Substitutional Ti on the Ta site in M-type LuTaO4 [C2/c, No. 15] was studied in HSE06 (remark: further charges may be stable), where its charge-state transition level (+/-) referenced to the VBM equals 0.95 eV, its charge-state transition level (+/-) under the CBM equals 4.77 eV, its charge-state transition level (-/2-) referenced to the VBM equals 4.94 eV and its charge-state transition level (-/2-) under the CBM equals 0.78 eV.
A vacancy on the O sublattice in orthorhombic Ba2Al2O5 [Imma, No. 74] (site 4c at 0.25 0.25 0.25) was studied in r2SCAN with HSE06 band edges (remark: further charges may be stable; The perfect crystal gains by a distortion that a defect or a carrier set off in another calculation, so it is probably unstable at 0 K, and these numbers are for the undistorted form; From another starting structure this defect rearranged the whole cell, so a lower form exists, its energies are upper limits, and its levels may be wrong), where its full width at half maximum of the emission band at 300 K for electron capture at charge +2 equals 0.73 eV.
A neutral vacancy on the Zr sublattice in hexagonal Zr5Ga3 [P6_3/mcm, No. 193] (site 4d at 1/3 2/3 0, Zr-rich) was studied in r2SCAN, where its E_form equals 2.95 eV.
Within r2SCAN, the (001) surface of Ca2AuGa7 [P4mm] (ending in half a plane of Ca over Ga, 2 Ga, Ga, Ca and Au and, on the other side, ending in half a plane of Ca over Ga) is found to have an averaged surface energy E_surf of 1.05 J m-2 and an isotropic part of the mean tensile surface stress of 0.5 N/m.